Calculated properties

crystal & symmetry & system & method & remark & result & expt. \\
\hline
indium gallium zinc oxide (InGaZnO4) & P2/m & H-O pair (H_i–O_i), ordered cation arrangement, most stable geometry at each charge q & hybrid DFT (HSE06) & not checked against measurements & charge-state transition level (1+/1-) referenced to the VBM 2.02 eV; pressure dependence of the (+1/-1) level above EV, d(ET − EV)/dP -8 meV/GPa; pressure coefficient of the (+1/-1) transition level relative to the conduction band, as depth below the CBM 31 meV/GPa & - \\
germanium (Ge) & - & substitutional Ni, total magnetic moment 2 μB for q = 0 and 1 μB for q = -1 & DD-r2SCAN & the spin is unsure & charge-state transition level (0/1-) referenced to the VBM 0.20 eV; charge-state transition level (0/1-) under the CBM 0.50 eV & Ge (Fd-3m): defect level above the valence band 0.22 eV (for Ni, acceptor), defect level below the conduction band 0.3 eV (for Ni, acceptor, upper level) \\
Aurivillius-phase SBT & Cmc21 & Ga incorporated on the Bi sublattice & hybrid DFT (HSE06) & a charge may not be stable; a lower state may be missing; the host's gap is unsure & charge-state transition level (0/2-) referenced to the VBM 3.64 eV; charge-state transition level (0/2-) under the CBM 0.15 eV & - \\
ordered Hf0.5Zr0.5O2 & Cmmm & W incorporated on the Hf sublattice & r2SCAN with HSE06 band edges & spin-orbit coupling matters here, and is left out; less sure for a partly filled d or f shell; the host's gap may be too narrow & charge-state transition level (2+/1+) referenced to the VBM 2.99 eV; charge-state transition level (2+/1+) under the CBM 2.31 eV; charge-state transition level (1+/0) referenced to the VBM 3.56 eV; charge-state transition level (1+/0) under the CBM 1.73 eV; charge-state transition level (0/1-) referenced to the VBM 3.98 eV; charge-state transition level (0/1-) under the CBM 1.32 eV & - \\
sapphire (aluminium oxide) & - & Sb incorporated on the Al sublattice & DD-RSH-CAM & the host's gap may be too wide & charge-state transition level (2+/0) referenced to the VBM 5.65 eV; charge-state transition level (2+/0) under the CBM 4.33 eV; charge-state transition level (2-/4-) referenced to the VBM 9.06 eV; charge-state transition level (2-/4-) under the CBM 0.92 eV & - \\
cuprite dicopper oxide & - & Zn incorporated on the Cu sublattice & G0W0 from r2SCAN + r2SCAN relaxation energies & spin-orbit coupling matters here, and is left out; not converged with the cell's size; not checked against measurements & charge-state transition level (1+/0) referenced to the VBM 1.07 eV & - \\
hawleyite (cadmium(II) sulfide) & - & Ta incorporated on the Cd sublattice & hybrid DFT (HSE06) & spin-orbit coupling matters here, and is left out; less sure for a partly filled d or f shell & charge-state transition level (3+/2+) referenced to the VBM 1.08 eV; charge-state transition level (3+/2+) under the CBM 1.03 eV; charge-state transition level (2+/1+) referenced to the VBM 1.49 eV; charge-state transition level (2+/1+) under the CBM 0.62 eV & - \\
zinc-blende Ge0.5Si0.5 & - & Cu incorporated on the Ge sublattice & DD-RSH-CAM & less sure for a partly filled d or f shell; this method missed its lab check & charge-state transition level (1-/2-) referenced to the VBM 0.68 eV; charge-state transition level (1-/2-) under the CBM 0.33 eV & - \\
Si adatom on free-standing monolayer 2H-MoTe2 & - & - & hybrid DFT (HSE06) & the same atoms are lower as another defect; such values missed their lab check & charge-state transition level (2+/1+) referenced to the VBM 0.28 eV; charge-state transition level (2+/1+) under the CBM 1.29 eV; charge-state transition energy E(+2/+1) on the absolute vacuum scale -4.94 eV; charge-state transition level (1+/0) referenced to the VBM 0.75 eV; charge-state transition level (1+/0) under the CBM 0.81 eV; charge-state transition energy E(+1/0) on the absolute vacuum scale -4.46 eV & - \\
beta-trisilicon tetranitride & - & Y incorporated on the Si sublattice & hybrid DFT (HSE06) & the host's gap may be too narrow; not checked against measurements & charge-state transition level (0/1-) referenced to the VBM 0.76 eV; charge-state transition level (0/1-) under the CBM 5.01 eV & - \\
beta-moly disilicide & - & Na at an interstitial site & r2SCAN with HSE06 band edges & an unsure finite-size correction; the carriers may be the host's own; a lower state may be missing; this method missed its lab check & charge-state transition level (1+/0) referenced to the VBM 0.24 eV; charge-state transition level (1+/0) under the CBM 0.30 eV & - \\
Ni_Se point defect in suspended monolayer 1T-PtSe2 & - & - & dielectric-dependent range-separated hybrid r2SCAN & an unsure charge correction; such values missed their lab check & charge-state transition level (1-/2-) referenced to the VBM 2.65 eV; charge-state transition level (1-/2-) under the CBM -0.18 eV; charge-state transition energy E(-1/-2) on the absolute vacuum scale -3.79 eV & - \\
hafnium dioxide (HfO2) & Pca21 & Si at an interstitial site & G0W0 from r2SCAN + r2SCAN relaxation energies & a lower state may be missing; the host's gap may be too narrow; not converged with the cell's size; not checked against measurements & charge-state transition level (0/2-) referenced to the VBM 5.06 eV; charge-state transition level (2-/4-) referenced to the VBM 5.38 eV & - \\
V_Sn defect in a suspended 1T-SnSe2 monolayer & - & - & hybrid DFT (HSE06) & the same atoms are lower as another defect; a charge is only barely stable; such values missed their lab check & charge-state transition level (2+/1+) referenced to the VBM 0.60 eV; charge-state transition level (2+/1+) under the CBM 0.92 eV; charge-state transition energy E(+2/+1) on the absolute vacuum scale -5.98 eV; charge-state transition level (1+/0) referenced to the VBM 0.61 eV; charge-state transition level (1+/0) under the CBM 0.92 eV; charge-state transition energy E(+1/0) on the absolute vacuum scale -5.97 eV & - \\
elemental silicon (Si) & - & B-Te pair (B_Si–Te_Si), lowest formation energy configuration for each q & hybrid DFT (HSE06) & - & charge-state transition level (1+/0) referenced to the VBM 1.04 eV; pressure dependence of the (+1/0) level above EV, d(ET − EV)/dP -8 meV/GPa; pressure coefficient of the (+1/0) transition level relative to the conduction band, as depth below the CBM -10 meV/GPa & - \\
polar orthorhombic zirconium oxide & - & C incorporated on the Zr sublattice & r2SCAN with HSE06 band edges + a polaron self-interaction correction & the host's gap may be too narrow; the carriers probably lie mostly on the host's atoms & charge-state transition level (1+/0) referenced to the VBM 0.94 eV; charge-state transition level (1+/0) under the CBM 4.56 eV & - \\
W on Se's site in free-standing monolayer WSe2 (2H) under 2% biaxial compression & - & - & r2SCAN+rVV10 & the same atoms are lower as another defect; such values missed their lab check & charge-state transition level (1+/0) referenced to the VBM 0.62 eV; charge-state transition level (1+/0) under the CBM 1.14 eV; charge-state transition energy E(+1/0) on the absolute vacuum scale -4.64 eV; charge-state transition level (0/1-) referenced to the VBM 1.58 eV; charge-state transition level (0/1-) under the CBM 0.18 eV; charge-state transition energy E(0/-1) on the absolute vacuum scale -3.68 eV & - \\
gallium(III) nitride (GaN) & - & B-B pair (B_Ga–B_Ga), lowest formation energy configuration for each q & DFT (r2SCAN) & the pair may not be bound; its two charges lie on unlike sites or axes; not checked against measurements & charge-state transition level (1+/0) referenced to the VBM 0.43 eV; pressure dependence of the (+1/0) level above EV, d(ET − EV)/dP -44 meV/GPa; pressure coefficient of the (+1/0) transition level relative to the conduction band, as depth below the CBM 79 meV/GPa & - \\
gallium(III) arsenide (GaAs) & - & W at an interstitial site & hybrid DFT (HSE06) & a lower state may be missing; spin-orbit coupling matters here, and is left out; less sure for a partly filled d or f shell; this method missed its lab check & charge-state transition level (2+/1+) referenced to the VBM 0.46 eV; charge-state transition level (2+/1+) under the CBM 0.90 eV; charge-state transition level (1+/0) referenced to the VBM 0.91 eV; charge-state transition level (1+/0) under the CBM 0.45 eV & - \\
ferroelectric LN & - & W at an interstitial site & DD-RSH-CAM & a lower state may be missing; spin-orbit coupling matters here, and is left out; less sure for a partly filled d or f shell; the guest may have taken a host atom's site; this method missed its lab check & charge-state transition level (5+/3+) referenced to the VBM 4.38 eV; charge-state transition level (5+/3+) under the CBM 1.91 eV; charge-state transition level (3+/1+) referenced to the VBM 4.85 eV; charge-state transition level (3+/1+) under the CBM 1.44 eV & - \\
ordered In0.125Al0.875N & Cm & Ru incorporated on the Al sublattice, ordered-alloy cell, site 4b, N coordination number 4, mean interatomic distance to these N atoms 1.90 Å & r2SCAN with HSE06 band edges & less sure for a partly filled d or f shell; a charge may not be stable; an unsure finite-size correction; the host's gap may be too narrow & charge-state transition level (3+/2+) referenced to the VBM 0.29 eV; charge-state transition level (3+/2+) under the CBM 4.24 eV & - \\
Au adatom on freestanding monolayer 1T-ZrSe2 & - & - & r2SCAN+rVV10 + SOC & such values missed their lab check & charge-state transition level (1+/0) referenced to the VBM 0.45 eV; charge-state transition level (1+/0) under the CBM 0.24 eV; charge-state transition energy E(+1/0) on the absolute vacuum scale -5.39 eV; charge-state transition level (0/1-) referenced to the VBM 0.70 eV; charge-state transition level (0/1-) under the CBM -0.01 eV; charge-state transition energy E(0/-1) on the absolute vacuum scale -5.13 eV & - \\
O interstitial in amorphous In-Zn-O (In:Zn = 1:1) & - & at a site where it rests at charge 0 as a peroxide ion, with O bonded to Zn at 2.16 Å, In at 2.18 Å, In at 2.30 Å, and O bonded to Zn at 2.16 Å, In at 2.16 Å, In at 2.39 Å & hybrid DFT (HSE06) & a learned potential made the glass; not checked against measurements, and a related check on crystals missed; one site in one model & charge-state transition level (0/2-) referenced to the VBM 1.38 eV & - \\
substitutional Pd on the S site in a freestanding pentagonal PdS2 monolayer & - & - & hybrid DFT (HSE06) & such values missed their lab check & charge-state transition level (0/1-) referenced to the VBM 2.21 eV; charge-state transition level (0/1-) under the CBM -0.02 eV; charge-state transition energy E(0/-1) on the absolute vacuum scale -3.99 eV & - \\